r²SCAN+rVV10 predicts that bis(ethylcyclopentadienyl)ruthenium adsorbed on a full inhibitor layer of aniline (bound by aniline → C6H6N* + ½ H2; 3.9 per nm²), less one molecule per cell, on clean (100) facet of Cu (1.01 nm² cell) (remark: crowded by its periodic images) has a d(H_mol···C_inh), shortest of 2.55 Å, a z-position of the precursor Ru relative to the top heavy atom of the undisturbed layer of 0.5 Å and a sum of the Bader net atomic charges over the adsorbed molecule of -0.02 e.
transition-state theory on optB88-vdW//r²SCAN+rVV10 predicts that tetrakis(dimethylamido)hafnium adsorbed on bare Ru(10-10) (0.92 nm² cell, gas at 10 Pa) (remark: not checked against measurements; crowded by its periodic images; its electronic state is in doubt; r2SCAN+rVV10's magnetism here may be an artefact) has a log10 of the equilibrium fractional coverage by the intact molecule at 250 °C, ignoring reactions of 0.0.
transition-state theory on HSE06-D3(BJ)//r²SCAN+rVV10 predicts that H2 adsorbed on methylated amorphous SiO2 (a model of SiOCH), with 2.8 Si-CH3 and 1.4 OH per nm², carrying the product of Mo(CO)6 → Mo(CO)5* + CO (1.45 nm² cell) (remark: not checked against measurements; one patch of a glass that a learned potential made; the slab may have a lower form) has an Arrhenius activation energy for molecular desorption (250 °C) of 0.03 eV, a log10 k_des (k_des in s⁻¹) for desorption of the intact molecule at 150 °C of 12.1, a log10 k_des (k_des in s⁻¹) for desorption of the intact molecule at 250 °C of 12.2, a log10 k_des (k_des in s⁻¹) for desorption of the intact molecule at 350 °C of 12.3 and a log10 k_des (k_des in s⁻¹) for desorption of the intact molecule at 450 °C of 12.3.
optB88-vdW//r²SCAN+rVV10 gives the reaction [C6H6N]* + HfCpCl3 → Cl* + [C6H6N]Hf(C5H5)Cl2 (HfCpCl3 = trichloro(cyclopentadienyl)hafnium) at a full inhibitor layer of aniline (bound by aniline + OH* → C6H6N* + H2O; 4.2 per nm²) on amorphous HfO2 with 6.7 OH per 100 Å² of surface (1.19 nm² cell) (remark: not checked against measurements; one patch of a glass that a learned potential made) a transition-state energy relative to the separated reactants of 0.57 eV, a surface reaction barrier starting from the adsorbed state of 1.32 eV, a reaction energy to the adsorbed products, relative to the separated reactants of -0.87 eV and a ΔE, separated reactants → separated products of 0.18 eV.
transition-state theory on rev-vdW-DF2//r²SCAN+rVV10 gives the reaction MoO2Cl2 → MoOCl2* + O* at a full inhibitor layer of aniline (bound by aniline → C6H6N* + H*; 4.5 per nm²) on bare TiSi2(001) in the C54 phase (1.57 nm² cell, gas at 10 Pa) (remark: not checked against measurements; from a constrained structure, not a true saddle; the product can fall back, so it assumes a further step that takes 1 s; the slab has a lower form; the top may be a constrained point on the way into the layer; with estimated vibrations) a lg(r_net / s⁻¹) per site, competing pathways excluded, T = 250 °C of -12.4.
r²SCAN+rVV10 predicts that the reaction O-H* + MoO2Cl2 → O-MoO2Cl* + HCl at a full inhibitor layer of trimethoxy(phenyl)silane (bound by SiPh(OMe)3 + H* → SiC8H11O2* + CH4O; 1.8 per nm²) on amorphous Al2O3 with 7.2 OH per 100 Å² of surface (1.11 nm² cell) (remark: not checked against measurements; one patch of a glass that a learned potential made; the slab has a lower form) has a transition-state energy relative to the separated reactants of 0.04 eV, a surface reaction barrier starting from the adsorbed state of 0.89 eV, a reaction energy to the adsorbed products, relative to the separated reactants of -0.01 eV and a ΔE, separated reactants → separated products of -0.38 eV.
r²SCAN+rVV10 gives HfCl4 adsorbed on a full inhibitor layer of 1,2-ethanedithiol (bound by ethanedithiol → C2H5S2* + ½ H2; 3.4 per nm²) on clean (110) facet of W (1.48 nm² cell) (remark: it binds more strongly between the inhibitors) a d(Cl_mol···H_inh), shortest of 2.57 Å, a d(Hf_mol···S_inh), shortest of 3.01 Å, a z-position of the precursor Hf relative to the top heavy atom of the undisturbed layer of 1.3 Å and a sum of the Bader net atomic charges over the adsorbed molecule of -0.15 e.
transition-state theory on rev-vdW-DF2//r²SCAN+rVV10 gives Mo(CO)6 adsorbed on a full inhibitor layer of N,N-dimethylaniline (bound by PhNMe2 → C8H10N* + ½ H2; 2.0 per nm²), less one molecule per cell, on bare Mo(110) (1.54 nm² cell, gas at 10 Pa) (remark: not checked against measurements; the adsorbed molecule has taken so much charge that it has all but reacted; with estimated vibrations) a log10 of the equilibrium fractional coverage by the intact molecule at 250 °C, ignoring reactions of 0.0.
transition-state theory on optB88-vdW//r²SCAN+rVV10 predicts that the reaction MoO2Cl2 → MoO2Cl* + Cl* at a full inhibitor layer of 1,3-diisopropylimidazol-2-ylidene (bound by IiPr → C9H15N2* + ½ H2; 1.7 per nm²), less one molecule per cell, on bare (100) face of TiN (1.78 nm² cell, gas at 10 Pa) (remark: not checked against measurements; its electronic state is in doubt; with estimated vibrations) has an Arrhenius activation energy of the reaction from the adsorbed state at 400 °C of 0.89 eV, a log10 of the surface reaction rate constant relative to the adsorbed state, k in s⁻¹, T = 400 °C of 6.5, a log10 of the back-reaction rate constant in s⁻¹ at 400 °C of 10.1 and a log10(forward TOF / s⁻¹) at 400 °C, without the back reaction of 4.2.
transition-state theory on optB88-vdW//r²SCAN+rVV10 gives bis(acetylacetonato)dicarbonylruthenium adsorbed on Si(100)-(2×1), with one H on each dimer atom (2.36 nm² cell, gas at 10 Pa) (remark: not checked against measurements) a log10 of the equilibrium fractional coverage by the intact molecule at 250 °C, ignoring reactions of -8.1.
transition-state theory on optB88-vdW//r²SCAN+rVV10 predicts that the reaction Ru(EtCp)2 → C14H17Ru* + H* (by C-H scission; Ru(EtCp)2 = bis(ethylcyclopentadienyl)ruthenium) at a full inhibitor layer of acetic acid (bound by AcOH + OH* → C2H3O2* + H2O; 4.1 per nm²) on native oxide of molybdenum, modeled as amorphous MoO3 with 4.1 OH per nm² (1.46 nm² cell, gas at 10 Pa) (remark: not checked against measurements; a structure isn't fully relaxed; one patch of a glass that a learned potential made; other bonds change too; the reference layer relaxed to a lower form; with estimated vibrations) has a log10 of the back-reaction rate constant in s⁻¹ at 250 °C of 9.9.
optB88-vdW//r²SCAN+rVV10 predicts that the reaction Ru(dmbd)(CO)3 → C9H9O3Ru* + H* (by C-H scission; Ru(dmbd)(CO)3 = tricarbonyl(2,3-dimethylbutadiene)ruthenium) on unpassivated (010)-oriented NiSi (Pnma axes, with b the smallest lattice constant) (1.13 nm² cell) (remark: not checked against measurements; the slab has a lower form) has a reaction energy before product desorption, relative to the separated reactants, with the surface annealed of -1.60 eV.
rev-vdW-DF2//r²SCAN+rVV10 predicts that H2 adsorbed on amorphous Si3N4 with 4.3 NH2 and 4.3 NH per nm², carrying the product of Mo(MeCp)(CO)2(NO) → Mo(MeCp)(CO)(NO)* + CO (1.16 nm² cell) (remark: not checked against measurements; one patch of a glass that a learned potential made; the reference surface relaxed to a lower form; the slab has a lower form) has an E_ads of the molecule (negative = bound) of -0.09 eV.
r²SCAN+rVV10 gives the reaction O-H* + Hf(NMe2)4 → O-Hf(NMe2)3* + HNMe2 (Hf(NMe2)4 = tetrakis(dimethylamido)hafnium) at a full inhibitor layer of (dimethylamino)trimethylsilane (bound by SiMe3(NMe2) + H* → SiC3H9* + C2H7N; 2.3 per nm²) on hydroxylated rutile SnO2(110), with 4.7 terminal OH and 4.7 bridging OH per nm² (1.29 nm² cell) (remark: not checked against measurements; from a constrained structure, not a true saddle; may be too low, as electrons probably enter the slab's coarsely sampled conduction band; sensitive to the slab's thickness) a transition-state energy relative to the separated reactants of 1.59 eV and a surface reaction barrier starting from the adsorbed state of 2.18 eV.
r²SCAN+rVV10 predicts that the reaction Mo(CO)3(cht·H)* + H2 → MoH(CO)3(cht·H)* + H* (with that H on an atom that held the fragment) on a-TiO2 (4.1 OH nm⁻²) bearing O-Mo(CO)3(cht·H)* from O-H* + Mo(cht)(CO)3 → O-Mo(CO)3(cht·H)* (1.46 nm² cell) (remark: one patch of a glass that a learned potential made) has a transition-state Bader charge of the reacting O atom of -1.13 e and a transition-state Bader charge of the reacting Mo atom of 1.50 e.